Simulation summary

PBEsol run on Cu₅InSb in P4/mmm, No. 123 (remark: without LO-TO splitting) finished: top optical phonon = 211 cm⁻¹
PET-OMat-S (machine-learned potential) run on WRu₃O₈ in Immm, No. 71 (remark: without LO-TO splitting) finished: top optical phonon = 796 cm⁻¹
LDA run on PdSn₂ in Pnnm, No. 58 (remark: without LO-TO splitting) finished: top optical phonon = 202 cm⁻¹
HISS run on Zr₂NiAl in Pmm2, No. 25 (remark: without LO-TO splitting) finished: top optical phonon = 358 cm⁻¹